DFT results

Q: What does PET-OMAD-S (machine-learned potential) give for Sc4AlGaN6 in Cm, no. 8?
A: The Hill shear modulus is 133.7 GPa, the Hill-averaged Young's modulus is 331.4 GPa, the Γ-point frequency of the computational cell's topmost phonon branch is 697.9 cm-1, the enthalpy of mixing ΔH_mix from the C2/m end members Sc5GaN6 and Al5GaN6 is 38.01 meV atom⁻¹, the Poisson's ratio (Voigt–Reuss–Hill average) is 0.239 and the polycrystalline longitudinal sound velocity is 9.022 km/s.

Measurements on SiO2 (quartz, P3121) find a mean surface energy of 0.78 J/m² (powder).
Q: What does PBE+D4 give for a (0001)-oriented α-quartz SiO2 surface in P3_221, no. 154 (7.3 Å film) (remark: doubtful: it includes the strain energy of another functional's geometry)?
A: The specific surface energy is 2.32 J m⁻².

Q: What does rev-vdW-DF2 give for a neutral Si vacancy in HfTiGe2Si2 in F222 (36-atom cell, from the pure elements) (remark: doubtful: it includes the strain energy of another functional's geometry)?
A: The E_form is 1.98 eV.

Experimentally, SrPt5 (P6/mmm) has a = 5.397, c = 4.364 Å (Cu5Ca type, X-ray diffraction) and a density of 16.14 g/cm³ (Cu5Ca type).
Q: What does PBEsol give for CaCu5-type SrPt5?
A: The lattice parameter a is 5.407 angstrom, the lattice constant c is 4.348 angstrom, the crystal density is 16.04 g/cm3, the average nearest-neighbor distance is 2.750 angstrom and the Pt–neighbour distance averaged over the 6 closest atoms is 2.682 angstrom.